1. bare (001) surface of C54-TiSi₂, surface Ti atom (bonded to 7 Si, and to C of the adsorbate; level with the adsorbate-free surface's top heavy atom) beside intact adsorbed SiMe3(NHSiMe3), coverage 0.64 per nm²: r²SCAN ΔSCF on r²SCAN+rVV10 geometries (remark: its lab check passed, but had no case like this; the thin slab distorts; the surface is metastable, as it has a lower form; its calibration, in a metal, may not carry over; a bond of the surface opens) Fermi-referenced Ti 2p3/2 XPS binding energy calibrated to a single measured peak 453.92 eV
2. bare TiN(100) surface, surface Ti atom (bonded to 5 N, and to F of the adsorbate; 0.1 Å below the adsorbate-free surface's top heavy atom) beside reacted hexafluorobutadiene (split into C4F5 (on Ti) and F (on Ti)), coverage 0.86 per nm²: RPBE ΔSCF on r²SCAN+rVV10 geometries (remark: its lab check passed, but had no case like this; its calibration, in a metal, may not carry over; other products may be lower) Fermi-referenced Ti 2p3/2 XPS binding energy calibrated to a single measured peak 454.93 eV
3. anatase TiO₂(001) hydroxylated to 4.7 terminal OH groups/nm², surface Ti atom (bonded to 5 O; 1.7 Å below the surface's top heavy atom; one of 9 alike): PBEsol ΔSCF on r²SCAN+rVV10 geometries (remark: the real surface's full reconstruction is left out; its calibration, in a metal, may not carry over; less sure for a transition metal in a compound) Ti 2p3/2 core-electron binding energy (CEBE) relative to vacuum after calibration to a single measured line 462.79 eV
4. monoclinic HfO2(010) between TiN(001) electrodes, Ti atom (bonded to 5 N at 2.02 to 2.20 Å and 1 F at 2.17 Å; bonded to the added F; in the electrode's outer plane) at F on O's site (2.1 Å into the monoclinic HfO2(010) from the electrode's outer plane) in a stack: r²SCAN ΔSCF (remark: atoms' shifts narrowly missed their lab check; one small model of the interface; the stack has a lower, rebuilt form; includes a wider rearrangement of the stack; atoms move off their sites) XPS binding energy of Ti 2p3/2 with respect to the Fermi level, calibrated to a single experimental line 455.08 eV, Ti 2p BE shift vs. the mean BE inside the defect-free electrode -0.01 eV